Calculated properties

With HSE06 on r2SCAN geometries, we obtain for a Zn atom (bonded to 4 O; 2.99 Å from the defect) at interstitial H (charge -1; as a hydroxyl; nearest metals Zn at 2.6 Å, Zn at 2.6 Å, Zn at 2.6 Å, Ga at 2.6 Å and Zn at 2.8 Å) in amorphous multicomponent oxide with In, Ga and Zn cations in a mole ratio of 1:3:6 (remark: such values missed their lab check; a learned potential made the glass; it may ionize in a larger cell; metals trap two of the electrons, and in HSE06 such forms are almost never as stable as charge +1; includes a lasting rearrangement of the glass) a ⁶⁷Zn C_Q of 23.7 MHz.

Calculations on Zr(cyclo[C(CH3)CHCCHCH]) adsorbed on Al-terminated D023-ZrAl3(110) with r2SCAN+rVV10//rev-vdW-DF2 (remark: the same calculation in rev-vdW-DF2 missed its lab check) yield an energy of formation from Zr(s), CH4(g) and H2(g) of 5.41 eV.

With r2SCAN with semicore states, we obtain for an O atom (bonded to 1 In, 1 Ga and 2 Zn at 1.93 to 2.28 Å) in amorphous multicomponent oxide with In, Ga and Zn cations in a mole ratio of 1:2:1 (pristine structure from quench run 7) (remark: such values missed their lab check; a learned potential made the glass) an electric quadrupole coupling constant C_Q of the O-17 nucleus of 3.46 MHz.

Calculations on the Si-F complex (substitutional Si and off-center substitutional F on two Mo sites) in molybdenum (Mo) (Im-3m, no. 229) (cell with 108 lattice sites, actual separation 3.28 Å, nominal site separation 3.15 Å, 2 bridging host atoms, F 5-fold coordinated to Mo) with r²SCAN (remark: this method missed its lab check on indium's pairs in Cu and Ag; may include binding to the vacancy beside F) yield an Eb (positive if bound) of 0.141 eV.

With r²SCAN, we obtain for interstitial Cr in wurtzite beryllium oxide (P6_3mc, no. 186) (in the most stable geometry along its diffusion pathway) (remark: the supercell may bias an open shell's anisotropy; not checked against measurements) an algebraically smallest eigenvalue of Pij, the elastic dipole tensor, in the 0 charge state (positive if the crystal expands) of 24.5 eV, an intermediate principal elastic dipole component, charge 0 (sign convention: positive = expansive) of 24.5 eV and a largest principal value of the elastic dipole tensor in charge state 0 (positive for lattice expansion) of 40.0 eV.

With B3LYP-D4/C-PCM, we obtain for water-induced Mo–N bond breaking at an oxidized molybdenum nitride surface under aqueous conditions (cluster model: MoO2(OH)-NHMoO2OH) (extra explicit H2O: 3, medium: pure water, reaction: hydrolysis) (remark: this method missed its lab check; the metal has fewer neighbors than in many solids, so may react far more easily than its film; the metal may hold too few waters; ωB97M-V's barriers on metals are below measured ones; forms with a further bridge, which can be much lower, were left out) an increase in Gibbs energy at 25 °C across the pair of points setting the barrier in ωB97M-V of 2.5 kJ/mol.

With r²SCAN, we obtain for Mg on Ga's site next to Zn on Ga's site in wurtzite GaN (P63mc) (in its lowest form at each charge) (remark: not checked against measurements) a relaxation volume in charge state -1 with the Fermi level at the valence band maximum of 4.3 Å³, a relaxation volume at charge -1, Fermi level at the bottom of the conduction band of -1.4 Å³, a rate of change of the formation energy with equibiaxial tensile strain in (001), charge -1, Fermi level at the top of the valence band of -27 meV/%, a lowest slope of formation energy vs. tensile strain among defect orientations, uniaxial stress along [100], charge -1, Fermi level at the valence band maximum of -33 meV/% and a max. dE_f/dε over orientations (uniaxial stress ∥ [100], tensile ε > 0, q = -1, EF = E_VBM) of 33 meV/%.

With PBEsol (partly with r2SCAN force constants) + T-matrix and Boltzmann transport, we obtain for Br replacing O in zinc oxide (ZnO) ([defect] = 1×10²⁰ cm⁻³, q = +1, ignoring scattering from mobile carriers) (remark: the same calculation in r2SCAN missed its lab check on dopants that give free carriers; the defect's scattering is probably a little low) an average rate of phonon scattering by defects at 1.5 THz of 10 ns⁻¹, an average rate of phonon scattering by defects at 2 THz of 110 ns⁻¹, an average rate of phonon scattering by defects at 3 THz of 57 ns⁻¹ and an average rate of phonon scattering by defects at 4 THz of 49 ns⁻¹.

With ωB97X-D3(BJ), we obtain for the transition state of the gas-phase insertion MoH2(EtCp)2 + SiH2 → MoH(EtCp)2(SiH3) (S = 0 pathway, step 1 of 2) a magnitude of the imaginary vibrational frequency of 165 1/cm and a Hirshfeld charge of the first reactant fragment of 0.31 e.

Calculations on Br on F's site in rhombohedral YOF (R-3m) (with the pure elements as reservoirs) with r2SCAN with HSE06 band edges (remark: not checked against measurements) yield a formation energy (EF = Eg/2) of 6.16 eV and a thermodynamically stable charge state at EF = E_VBM + Eg/2 of 0.00 e.

With r2SCAN ΔSCF on r2SCAN+rVV10 geometries, we obtain for an F atom (bonded to In of the surface) of reacted NF3 (split into N (on In and P), 2 × F (on P) and F (on In)) on InP(110) (clean surface) (areal coverage of 0.68 per square nanometer) (remark: not checked against measurements; other products may be lower) a F 1s core-level shift (CLS) from the line of F bound to N in gas-phase NF3 of -7.10 eV, an initial-state term of ΔEB(F 1s) relative to F attached to N in NF3 gas of -4.59 eV and a core-hole screening part of the F 1s CLS relative to F bonded to N in an isolated NF3 molecule of -2.51 eV.

Calculations on nitrogen on the oxygen site near the interface of a-Al2O3 on a-InGaZnO4 (1.4 Å from interface 2 in a-Al2O3, coordinated by 3 Al) with HSE (remark: one site in one model; not converged with the cell's size; this method missed its lab check) yield an effective correlation energy U_eff at charge state +1 of -0.39 eV.

With r2SCAN on r2SCAN+rVV10 geometries, we obtain for a surface Si atom (bonded to 3 Si, and to N of the adsorbate; 1.4 Å below the adsorbate-free surface's top heavy atom) beside reacted Ti(NMe2)4 (split into C6H18FN3Ti (with F from the slab, with no bond to the surface) and C2H6N (on Si)) on Si(100)-(2×1), with one F on each dimer atom (coverage 0.85 per nm²) (remark: other products may be lower) a Bader charge on Si in the ground state of 1.05 e and a QTAIM charge of Si in the presence of the core hole, including the hole's charge of -0.14 e.

With harmonic transition-state theory on RPBE//rev-vdW-DF2, we obtain for the reaction Hf(N(CH3)2)3(Cp)* + H* → Hf(N(CH3)2)3* + CpH* on Hf/N-terminated HfN(100) (remark: the path may rise further; only an estimate, as no saddle converged) a base-10 logarithm of the per-site forward rate constant in s⁻¹ at 200 °C and unit coverages of -17.6, a base-10 logarithm of the per-site forward rate constant in s⁻¹ at 300 °C and unit coverages of -12.6, a base-10 logarithm of the per-site forward rate constant in s⁻¹ at 400 °C and unit coverages of -9.0 and a log10 of the reverse rate constant in s⁻¹ at 300 °C, per site at unit coverages of -20.8.

Calculations on an isolated slab with 6 metal-atom layers built from bulk antipolar Pbca ZrO2 in the (001) orientation (indexed using lattice parameters 10.1, 5.3 and 5.1 Å, nothing adsorbed, 2 Gd-for-Zr substitution(s) with 1 O vacancy per 53 Å² cell, dopants at the film center) with r2SCAN on r2SCAN+rVV10 geometries (remark: not checked against measurements; the doped film is only metastable; includes a rearrangement of a face) yield an E_sol (from bixbyite Gd2O3, releasing m-ZrO2) of 0.266 eV per Gd and an absolute change on doping in the vacuum-level difference between the two faces of 0.42 eV.

With GGA-PBEsol, we obtain for Si at the coincidence interface of Cu(111) with β-Si3N4(0001) (one solute atom per 0.50 nm², matched at 9:1 surface cells, rotated by 0°, Si3N4 strained by -0.3% and -0.3%) (remark: the same calculation in r2SCAN missed its lab check; an idealized interface, with no sites tried inside the Si3N4; the fracture surfaces are metastable; the conductor would break within itself first; includes a transfer of charge that parted faces wouldn't have) an effect of solute on work of separation, per solute atom, Rice-Wang (positive = cohesion-enhancing, negative = embrittling), Si3N4-side fracture surface carrying the solute of -0.46 eV.

With rev-vdW-DF2 on r2SCAN+rVV10 geometries, we obtain for one triplet O2 molecule in amorphous GeS2 (at one cell's lowest site, centred 2.77 Å from the nearest atom of the undisturbed glass, closest contact O to S 3.29 Å) (remark: not checked against measurements; a learned potential made the glass; the search can miss sites where the gas takes an electron or reacts) a dissolution energy (referenced to the free gas, negative if favorable) of -0.22 eV.

With PBEsol ΔSCF on r2SCAN geometries, we obtain for F replacing O complexed with Si replacing La in hexagonal lanthanum oxide (charge +2, on the O site with 6 La at 2.73 Å, atom: O with 1 Si at 1.65 Å and 3 La at 2.65 to 2.85 Å, 1.7 Å from the defect) (remark: such values missed their lab check) an O 1s XPS chemical shift vs. the equivalent site in the defect-free crystal of 1.15 eV and an O 1s XPS chemical shift vs. the mean of all oxygen sites in the defect-free crystal of 1.28 eV.

Calculations on the bond-breaking step that turns adsorbed SiCl2F2 into adsorbed SiCl2F plus fluorine adatom on Si/Ti-terminated Ti5Si3(0001) with harmonic transition-state theory on RPBE//rev-vdW-DF2 (remark: the program warned about an electronic state; the barrier may be too low, as DFT didn't follow the whole path; it probably has a faster way to split) yield a log₁₀ of the forward rate constant kf (s⁻¹) at 200 °C of 11.2, a log₁₀ of the forward rate constant kf (s⁻¹) at 300 °C of 11.5, a log₁₀ of the forward rate constant kf (s⁻¹) at 400 °C of 11.7, a log10 of the reverse rate constant in s⁻¹ at 300 °C, per site at unit coverages of -0.2 and a log₁₀ of the surface reaction probability per collision from the gas phase at 300 °C of 0.0.

With GGA-PBEsol, we obtain for the band of the N-H stretch of hydrogen-bonded NH2 bonded to Si (the higher in wavenumber of 2 such; one mode per cell) at the reacting site after the step N-Hf(NH2)(NMe2)2* + NH3 → N-Hf(NH2)2(NMe2)* + HNMe2 (earlier: Hf(NMe2)4 binds at N-H and loses NMe2 as HNMe2, then NH3 replaces the grafted group's NMe2 with NH2, releasing HNMe2) on β-Si3N4(0001) covered with NH2 (6.0 nm⁻²) and NH (6.0 nm⁻²) (in-plane cell area of 1.5 nm²) (remark: such values missed their lab check in r2SCAN+rVV10; another conformer than in r2SCAN+rVV10; the product may have lower forms) a harm. freq. of 3438 1/cm.

With optB86b-vdW on r2SCAN geometries, we obtain for Hf migration by the vacancy mechanism in Ta2C (P-3m1) (on Ta's site, paired with a vacancy of Ta) (remark: not checked against measurements) a vacancy–solute binding energy, positive for attraction of 0.22 eV.

Calculations on the ligand transfer F* + Al(CH3)3 → CH3* + AlF(CH3)2, which hands CH3 to a top Zr atom (originally bonded to 6 F; already with 1 CH3 in place of as many F) on β-ZrF4(100) surface (surface area of 1.54 nm² per cell) with rev-vdW-DF2//r2SCAN+rVV10 (remark: not checked against measurements) yield an E(most strongly bound state found) − E(separated reactants) of -1.09 eV.

Calculations on a single Ar atom with free-standing graphene containing one Stone-Wales defect with transition-state theory on rev-vdW-DF2 on r2SCAN+rVV10 geometries (remark: not checked against measurements; bonds of the sheet break open; rough, by a factor of ten or more; no tunnelling) yield a common logarithm of the passage rate in s⁻¹ through one opening from gas at 1 bar and 25 °C of -225.7 and a common logarithm of the passage rate in s⁻¹ through one opening from gas at 1 bar and 400 °C of -96.9.

With LAK on r2SCAN geometries, we obtain for an O atom (bonded to 3 In; 1.52 Å from the defect) at interstitial H (charge +1; as a hydroxyl; nearest metals In at 2.6 Å, In at 2.7 Å, In at 2.7 Å, In at 2.9 Å and In at 2.9 Å) in In2O3 in the amorphous state (remark: such values missed their lab check; a learned potential made the glass) an electric quadrupole coupling constant C_Q of the O-17 nucleus of 2.98 MHz.